Simulation summary

Q: What does r²SCAN+rVV10 give for non-crystalline B0.421C0.579:H (5 at.% H, mass density 2.944 g cm⁻³) (remark: a learned potential made the glass; the glass is under strong stress)?
A: The Cahill-Pohl minimum thermal conductivity at 300 K is 1.9 W/(m K), the Cahill-Pohl minimum thermal conductivity at high temperature is 5.3 W/(m K), the longitudinal speed of sound is 14.6 km/s and the transverse speed of sound is 8.64 km/s.

Q: What does r²SCAN+rVV10 give for non-crystalline gallium-germanium-selenium (22 at.% Ga, 15 at.% Ge and 63 at.% Se) (remark: a learned potential made the glass; its conductivities tend to be high)?
A: The Cahill-Pohl minimum thermal conductivity at 300 K is 0.34 W/(m K), the Cahill-Pohl minimum thermal conductivity at high temperature is 0.35 W/(m K), the longitudinal speed of sound is 2.74 km/s and the transverse speed of sound is 1.54 km/s.

Task: estimate the r²SCAN+rVV10 result for non-crystalline germanium-arsenic-selenium (36 at.% Ge, 20 at.% As and 44 at.% Se) (remark: a learned potential made the glass; its conductivities tend to be high).
Answer: Cahill-Pohl minimum thermal conductivity at 300 K 0.35 W/(m K), Cahill-Pohl minimum thermal conductivity at high temperature 0.36 W/(m K), longitudinal speed of sound 2.79 km/s and transverse speed of sound 1.54 km/s

Q: What does r²SCAN+rVV10 give for non-crystalline Zr30.1Mg4.5Sr3O51.8N10.6 (remark: a learned potential made the glass)?
A: The Cahill-Pohl minimum thermal conductivity at 300 K is 1.0 W/(m K), the Cahill-Pohl minimum thermal conductivity at high temperature is 1.2 W/(m K), the longitudinal speed of sound is 5.75 km/s and the transverse speed of sound is 3.04 km/s.

Q: What does r²SCAN+rVV10 give for non-crystalline Zn-In-Mg-O (cation ratio Zn:In:Mg = 51:33:16) (remark: a learned potential made the glass)?
A: The Cahill-Pohl minimum thermal conductivity at 300 K is 0.94 W/(m K), the Cahill-Pohl minimum thermal conductivity at high temperature is 1.1 W/(m K), the longitudinal speed of sound is 5.20 km/s and the transverse speed of sound is 2.58 km/s.

Q: What does r²SCAN+rVV10 give for amorphous Hf64Zr36 oxide (remark: a learned potential made the glass)?
A: The Cahill-Pohl minimum thermal conductivity at 300 K is 0.96 W/(m K), the Cahill-Pohl minimum thermal conductivity at high temperature is 1.1 W/(m K), the longitudinal speed of sound is 5.13 km/s and the transverse speed of sound is 2.64 km/s.

Q: What does r²SCAN+rVV10 give for non-crystalline Si-La-O (cation ratio Si:La = 63:37) (remark: a learned potential made the glass)?
A: The Cahill-Pohl minimum thermal conductivity at 300 K is 0.87 W/(m K), the Cahill-Pohl minimum thermal conductivity at high temperature is 0.96 W/(m K), the longitudinal speed of sound is 4.90 km/s and the transverse speed of sound is 2.59 km/s.

Task: estimate the r²SCAN+rVV10 result for amorphous Sb22Te65Se13 (remark: a learned potential made the glass; its conductivities tend to be high).
Answer: Cahill-Pohl minimum thermal conductivity at 300 K 0.23 W/(m K), Cahill-Pohl minimum thermal conductivity at high temperature 0.23 W/(m K), longitudinal speed of sound 2.21 km/s and transverse speed of sound 1.14 km/s

Q: What does r²SCAN+rVV10 give for non-crystalline antimony-tellurium-selenium-sulfur (52 at.% Sb, 14 at.% Te, 21 at.% Se and 13 at.% S) (remark: a learned potential made the glass; its conductivities tend to be high)?
A: The Cahill-Pohl minimum thermal conductivity at 300 K is 0.26 W/(m K), the Cahill-Pohl minimum thermal conductivity at high temperature is 0.27 W/(m K), the longitudinal speed of sound is 2.31 km/s and the transverse speed of sound is 1.24 km/s.

Task: estimate the r²SCAN+rVV10 result for non-crystalline (Al0.75Y0.25)2O3 (remark: a learned potential made the glass).
Answer: Cahill-Pohl minimum thermal conductivity at 300 K 1.3 W/(m K), Cahill-Pohl minimum thermal conductivity at high temperature 1.6 W/(m K), longitudinal speed of sound 6.83 km/s and transverse speed of sound 3.71 km/s

Q: What does r²SCAN+rVV10 give for non-crystalline Si21.5Mg15.9La3.3O50.5N8.9 (remark: a learned potential made the glass)?
A: The Cahill-Pohl minimum thermal conductivity at 300 K is 1.2 W/(m K), the Cahill-Pohl minimum thermal conductivity at high temperature is 1.4 W/(m K), the longitudinal speed of sound is 6.55 km/s and the transverse speed of sound is 3.49 km/s.

Task: estimate the r²SCAN+rVV10 result for non-crystalline (Al0.5Bi0.5)2O3 (remark: a learned potential made the glass).
Answer: Cahill-Pohl minimum thermal conductivity at 300 K 0.69 W/(m K), Cahill-Pohl minimum thermal conductivity at high temperature 0.73 W/(m K), longitudinal speed of sound 3.73 km/s and transverse speed of sound 2.08 km/s

Task: estimate the r²SCAN+rVV10 result for non-crystalline germanium-tellurium-selenium-sulfur (13 at.% Ge, 11 at.% Te, 27 at.% Se and 49 at.% S) (remark: a learned potential made the glass; its conductivities tend to be high).
Answer: Cahill-Pohl minimum thermal conductivity at 300 K 0.27 W/(m K), Cahill-Pohl minimum thermal conductivity at high temperature 0.27 W/(m K), longitudinal speed of sound 2.23 km/s and transverse speed of sound 1.22 km/s

Task: estimate the r²SCAN+rVV10 result for amorphous Si68H20N12 at 2.154 g/cm³ (remark: a learned potential made the glass).
Answer: Cahill-Pohl minimum thermal conductivity at 300 K 1.1 W/(m K), Cahill-Pohl minimum thermal conductivity at high temperature 1.4 W/(m K), longitudinal speed of sound 7.15 km/s and transverse speed of sound 4.18 km/s

Task: estimate the r²SCAN+rVV10 result for amorphous Si63Sr21K16 oxide (remark: a learned potential made the glass).
Answer: Cahill-Pohl minimum thermal conductivity at 300 K 0.84 W/(m K), Cahill-Pohl minimum thermal conductivity at high temperature 0.92 W/(m K), longitudinal speed of sound 4.72 km/s and transverse speed of sound 2.73 km/s

Task: estimate the r²SCAN+rVV10 result for non-crystalline Si-Ti-Nb-O (cation ratio Si:Ti:Nb = 61:30:9) (remark: a learned potential made the glass).
Answer: Cahill-Pohl minimum thermal conductivity at 300 K 0.93 W/(m K), Cahill-Pohl minimum thermal conductivity at high temperature 1.0 W/(m K), longitudinal speed of sound 5.13 km/s and transverse speed of sound 3.01 km/s

Q: What does r²SCAN+rVV10 give for non-crystalline Si-Na-P-O (cation ratio Si:Na:P = 64:27:9) (remark: a learned potential made the glass)?
A: The Cahill-Pohl minimum thermal conductivity at 300 K is 0.93 W/(m K), the Cahill-Pohl minimum thermal conductivity at high temperature is 1.0 W/(m K), the longitudinal speed of sound is 5.09 km/s and the transverse speed of sound is 2.99 km/s.

Q: What does r²SCAN+rVV10 give for amorphous Ta50Ti35Pb15 oxide (remark: a learned potential made the glass)?
A: The Cahill-Pohl minimum thermal conductivity at 300 K is 0.75 W/(m K), the Cahill-Pohl minimum thermal conductivity at high temperature is 0.81 W/(m K), the longitudinal speed of sound is 4.05 km/s and the transverse speed of sound is 2.12 km/s.

Task: estimate the r²SCAN+rVV10 result for non-crystalline Sn-In-Al-O (cation ratio Sn:In:Al = 69:24:7) (remark: a learned potential made the glass).
Answer: Cahill-Pohl minimum thermal conductivity at 300 K 0.95 W/(m K), Cahill-Pohl minimum thermal conductivity at high temperature 1.1 W/(m K), longitudinal speed of sound 5.17 km/s and transverse speed of sound 2.64 km/s

Task: estimate the r²SCAN+rVV10 result for non-crystalline germanium-silicon-tellurium (38 at.% Ge, 27 at.% Si and 35 at.% Te) (remark: a learned potential made the glass; its conductivities tend to be high).
Answer: Cahill-Pohl minimum thermal conductivity at 300 K 0.41 W/(m K), Cahill-Pohl minimum thermal conductivity at high temperature 0.43 W/(m K), longitudinal speed of sound 3.29 km/s and transverse speed of sound 1.91 km/s

Task: estimate the r²SCAN+rVV10 result for non-crystalline B21Si16.5O58.8N3.8 (remark: a learned potential made the glass).
Answer: Cahill-Pohl minimum thermal conductivity at 300 K 0.96 W/(m K), Cahill-Pohl minimum thermal conductivity at high temperature 1.1 W/(m K), longitudinal speed of sound 5.01 km/s and transverse speed of sound 2.90 km/s

Task: estimate the r²SCAN+rVV10 result for amorphous Si21Se52Te27 (remark: a learned potential made the glass; its conductivities tend to be high).
Answer: Cahill-Pohl minimum thermal conductivity at 300 K 0.24 W/(m K), Cahill-Pohl minimum thermal conductivity at high temperature 0.24 W/(m K), longitudinal speed of sound 2.17 km/s and transverse speed of sound 1.14 km/s

Q: What does r²SCAN+rVV10 give for non-crystalline Ti-Ba-O (cation ratio Ti:Ba = 74:26) (remark: a learned potential made the glass)?
A: The Cahill-Pohl minimum thermal conductivity at 300 K is 0.94 W/(m K), the Cahill-Pohl minimum thermal conductivity at high temperature is 1.1 W/(m K), the longitudinal speed of sound is 5.28 km/s and the transverse speed of sound is 2.78 km/s.

Task: estimate the r²SCAN+rVV10 result for non-crystalline arsenic-antimony-tellurium (29 at.% As, 20 at.% Sb and 51 at.% Te) (remark: a learned potential made the glass; its conductivities tend to be high).
Answer: Cahill-Pohl minimum thermal conductivity at 300 K 0.25 W/(m K), Cahill-Pohl minimum thermal conductivity at high temperature 0.25 W/(m K), longitudinal speed of sound 2.26 km/s and transverse speed of sound 1.20 km/s

Q: What does r²SCAN+rVV10 give for amorphous Ge31As14Se55 (remark: a learned potential made the glass; its conductivities tend to be high)?
A: The Cahill-Pohl minimum thermal conductivity at 300 K is 0.32 W/(m K), the Cahill-Pohl minimum thermal conductivity at high temperature is 0.32 W/(m K), the longitudinal speed of sound is 2.55 km/s and the transverse speed of sound is 1.43 km/s.

Task: estimate the r²SCAN+rVV10 result for amorphous Si50Ca27Al23 oxide (remark: a learned potential made the glass).
Answer: Cahill-Pohl minimum thermal conductivity at 300 K 1.1 W/(m K), Cahill-Pohl minimum thermal conductivity at high temperature 1.2 W/(m K), longitudinal speed of sound 5.96 km/s and transverse speed of sound 3.42 km/s

Q: What does r²SCAN+rVV10 give for non-crystalline SiC0.163 (mass density 2.503 g cm⁻³) (remark: a learned potential made the glass)?
A: The Cahill-Pohl minimum thermal conductivity at 300 K is 1.2 W/(m K), the Cahill-Pohl minimum thermal conductivity at high temperature is 1.5 W/(m K), the longitudinal speed of sound is 8.12 km/s and the transverse speed of sound is 4.73 km/s.

Q: What does r²SCAN+rVV10 give for non-crystalline tin-germanium-tellurium (12 at.% Sn, 22 at.% Ge and 66 at.% Te) (remark: a learned potential made the glass; its conductivities tend to be high)?
A: The Cahill-Pohl minimum thermal conductivity at 300 K is 0.26 W/(m K), the Cahill-Pohl minimum thermal conductivity at high temperature is 0.26 W/(m K), the longitudinal speed of sound is 2.36 km/s and the transverse speed of sound is 1.28 km/s.

Q: What does r²SCAN+rVV10 give for amorphous Ge15Te50Se35 (remark: a learned potential made the glass; its conductivities tend to be high)?
A: The Cahill-Pohl minimum thermal conductivity at 300 K is 0.23 W/(m K), the Cahill-Pohl minimum thermal conductivity at high temperature is 0.23 W/(m K), the longitudinal speed of sound is 2.10 km/s and the transverse speed of sound is 1.12 km/s.

Task: estimate the r²SCAN+rVV10 result for non-crystalline SiB4.375C7.125 (mass density 2.946 g cm⁻³) (remark: a learned potential made the glass; the glass is under strong stress).
Answer: Cahill-Pohl minimum thermal conductivity at 300 K 1.9 W/(m K), Cahill-Pohl minimum thermal conductivity at high temperature 4.3 W/(m K), longitudinal speed of sound 13.4 km/s and transverse speed of sound 7.78 km/s

Q: What does r²SCAN+rVV10 give for non-crystalline antimony-selenium (53 at.% Sb and 47 at.% Se) (remark: a learned potential made the glass; its conductivities tend to be high)?
A: The Cahill-Pohl minimum thermal conductivity at 300 K is 0.27 W/(m K), the Cahill-Pohl minimum thermal conductivity at high temperature is 0.28 W/(m K), the longitudinal speed of sound is 2.35 km/s and the transverse speed of sound is 1.25 km/s.

Q: What does r²SCAN+rVV10 give for non-crystalline ITO (In:Sn = 73:27) (remark: a learned potential made the glass)?
A: The Cahill-Pohl minimum thermal conductivity at 300 K is 0.90 W/(m K), the Cahill-Pohl minimum thermal conductivity at high temperature is 1.0 W/(m K), the longitudinal speed of sound is 5.02 km/s and the transverse speed of sound is 2.48 km/s.